RPBE//rev-vdW-DF2 gives CHC(CF3)O* dissociation to CC(CF3)O* + H* at the (111) surface of rhodium (remark: not checked against measurements) an energy change of the surface reaction, each species adsorbed on its own of -0.01 eV.
rev-vdW-DF2//r2SCAN+rVV10 gives the reaction benzaldehyde → C7H5O* + H* (by C-H scission) on bare Cu(111) slab (cell footprint 0.88 nm²) (remark: not checked against measurements) an energy of the adsorbed products relative to the separated reactants of -0.04 eV.
HSE06-D3(BJ)//r2SCAN+rVV10 gives the reaction SiMe2(NMe2)2 → SiC6H18N2(H)* (in which the surface's O-H bond parts, with what it took from the surface in brackets; SiMe2(NMe2)2 = bis(dimethylamino)dimethylsilane) on OH-terminated amorphous Ta2O5 (4.7 OH nm⁻²) (cell footprint 1.27 nm²) (remark: not checked against measurements; one patch of a glass that a learned potential made; the slab has a lower form) an energy of the adsorbed products relative to the separated reactants of -1.70 eV.
HSE06-D3(BJ)//r2SCAN+rVV10 predicts that the etch step HCl(g) → Cl (on 1 Mg) + H (on 1 O) (HCl splitting its H-Cl bond, starting over Mg and O) on pristine MgO(100) (computational cell spanning 1.41 nm² in the surface plane) (remark: not checked against measurements) has an E_rxn (product minus isolated reactants) of -1.46 eV.
rev-vdW-DF2 gives C2* → 2 C* on the Si-terminated Mo3Si(110) surface (remark: not checked against measurements) an energy change of the surface reaction, each species adsorbed on its own of 1.40 eV.
rev-vdW-DF2 predicts that BBB* dissociation to B2* + B* at the (321) surface of molybdenum (remark: not checked against measurements) has an energy change of the surface reaction, each species adsorbed on its own of 0.59 eV.
rev-vdW-DF2 predicts that the reaction Co(Cp)* → Co(cyclo[CCHCHCHCH])* + H* on Al/Co-terminated CoAl(110) (remark: this method puts whole depositions too far uphill) has an energy change of the surface reaction, each species adsorbed on its own of 0.32 eV.
r2SCAN on r2SCAN+rVV10 geometries predicts that the reaction Al-O + HF → Al-F + H-O of one molecule with one Al-O bond in Al2SiO5 with an amorphous structure (mean from a sample of 3 typical bonds) (remark: the same calculation in r2SCAN+rVV10 missed its lab check on reaction energies; a learned potential made the glass; the search is unsure in glasses with a metal; many such bonds gave no path; at some sites the attacked bond doesn't fully break) has a product-state energy with the free molecule plus empty glass as the zero of energy (negative = more stable) of -0.01 eV.
rev-vdW-DF2 predicts that WOI2* dissociation to WI2* + O* at the (110) surface of tungsten (remark: this method puts whole depositions too far uphill; a bond is so stretched that an adsorbate may be little more than its pieces) has an energy change of the surface reaction, each species adsorbed on its own of -0.65 eV.
optB88-vdW//rev-vdW-DF2 predicts that the reaction Ir(CO)2* → Ir(CO)* + CO* on Al/Ir-terminated IrAl(110) (remark: this method puts whole depositions too far uphill) has an energy change of the surface reaction, each species adsorbed on its own of 0.04 eV.
rev-vdW-DF2 gives the reaction cyclo[C(CHC)CCCHCH]* → cyclo[CCCCHCH]* + CHC* on Al-terminated RuAl(100) (remark: not checked against measurements) an energy change of the surface reaction, each species adsorbed on its own of 1.17 eV.
rev-vdW-DF2 predicts that the reaction NiH(tmeda)Cl* + H* → Ni(tmeda)Cl* + H2* on Ni(111) (tmeda: tetramethylethylenediamine) (remark: this method puts whole depositions too far uphill) has an energy change of the surface reaction, each species adsorbed on its own of 0.88 eV.
r2SCAN+rVV10//rev-vdW-DF2 gives the elementary step CHCHCCO* + * → CHCHC* + CO* on Ir(111) (remark: not checked against measurements) an energy change of the surface reaction, each species adsorbed on its own of -1.10 eV.
RPBE//rev-vdW-DF2 gives the dissociation of adsorbed CH3CH2CH2C into adsorbed CH3CH2CHC and H on the Al/Ni-terminated NiAl(110) surface (remark: not checked against measurements) an energy change of the surface reaction, each species adsorbed on its own of 0.34 eV.
r2SCAN+rVV10//rev-vdW-DF2 predicts that the reaction IrCl(CO)3* + Si* → Ir(CO)3* + SiCl* on Si-terminated IrSi(011) (axes b < a < c) (remark: this method puts whole depositions too far uphill) has an energy change of the surface reaction, each species adsorbed on its own of -0.80 eV.
r2SCAN+rVV10 predicts that the reaction Si-CH3 + H2 → Si-H + CH4 of one molecule with one Si-CH3 bond in amorphous SiC:H with a hydrogen content of 42 at.% (simulation cell Si40C44H60) (mean from a sample of 3 typical bonds) (remark: this method missed its lab check on reaction energies; the glass is a bond-switching model) has a reaction energy ΔE (from the isolated molecule and bare glass, byproduct released as gas, negative if favorable) of -0.19 eV.
optB88-vdW//r2SCAN+rVV10 predicts that the reaction [C4H9S]* + Mo(C6H6)2 → [C4H9S]Mo(C6H6)* + C6H6 at a full inhibitor layer of butanethiol (bound by BuSH → C4H9S* + ½ H2; 5.6 per nm²), less one molecule per cell, on clean TiN(100) surface (cell footprint 1.78 nm²) (remark: not checked against measurements; a structure isn't fully relaxed; other bonds change too; the reference layer relaxed to a lower form) has a reaction energy from the separated reactants to the separated products of -0.34 eV.
r2SCAN+rVV10//rev-vdW-DF2 predicts that the elementary step SiBrCl2* + * → SiCl2* + Br* on NbSi2(10-12) with Si termination (remark: not checked against measurements) has an energy change of the surface reaction, each species adsorbed on its own of -0.52 eV.
optB88-vdW//rev-vdW-DF2 gives the reaction Ti(N(CH3)2)3(Cp)* + H* → Ti(N(CH3)2)3* + CpH* on Al-terminated γ-TiAl(110) (remark: this method puts whole depositions too far uphill) an energy change of the surface reaction, each species adsorbed on its own of -0.32 eV.
r2SCAN+rVV10 predicts that the etch step *NH2 + *NH → *N + NH3(g) (NH3 forming from NH2 and a neighbouring NH; once the site has reacted with 3 HCl) on clean β-Si3N4(0001) (simulation cell with a 1.50 nm² cross-section parallel to the surface) (remark: not checked against measurements; the initial surface may have a lower form; the surface is metastable, as it has a lower form) has a ΔE to the separated products of 1.74 eV and a ΔE to the adsorbed final state, prior to desorption of -0.38 eV.
RPBE//rev-vdW-DF2 gives CFO* dissociation to CO* + F* at the (0001) surface of ruthenium (remark: not checked against measurements) an energy change of the surface reaction, each species adsorbed on its own of -1.11 eV.
rev-vdW-DF2//r2SCAN+rVV10 predicts that the reaction SnCl4(g) → SnCl3* + Cl* (dissociative adsorption) at the two atoms of one dimer (bare Ge and bare Ge) on Si(001)-(2×1):H surface, apart from the reacting sites (cell cross-section 2.36 nm² parallel to the surface) (remark: not checked against measurements) has an energy change on going from the separated reactants to the product of -2.45 eV.
r2SCAN+rVV10//rev-vdW-DF2 gives the dissociation of adsorbed CH2OH into adsorbed HCHO and H on the Hf/N-terminated HfN(100) surface (remark: not checked against measurements; the program warned about an electronic state) an energy change of the surface reaction, each species adsorbed on its own of -1.13 eV.
r2SCAN+rVV10//rev-vdW-DF2 gives the Langmuir–Hinshelwood step SiI* + H* → HI* + Si* on Si-terminated TaSi2(10-12) (remark: not checked against measurements) an energy change of the surface reaction, each species adsorbed on its own of 1.57 eV.